* reactant complex of the gas-phase protolysis Cu(iPr-amd) + HI → CuI + HiPr-amd, singlet; HiPr-amd: N,N'-diisopropylacetamidine, iPr-amd: N,N'-diisopropylacetamidinate: ωB97X-D3(BJ) Cu-N bond length (bond that breaks during the reaction) 1.96 Å, bond order (Mayer) of the Cu–N bond broken on going from reactants to products 1.09, H-I bond length (bond that breaks during the reaction) 1.88 Å, bond order (Mayer) of the H–I bond broken on going from reactants to products 0.37, r(Cu–I) for the bond made in the reaction 2.45 Å, Mayer bond order of the new Cu–I bond made by the reaction 0.80
* CH3 adsorbed on the Mo(110) surface with 2.3 preadsorbed Cp ligands per nm², 1.75 nm² of surface per periodic cell: RPBE//rev-vdW-DF2 (remark: the same calculation in rev-vdW-DF2 missed its lab check on clean surfaces; the clean surface's cell may differ in width) adsorption energy difference from the bare surface (positive if weaker) 0.26 eV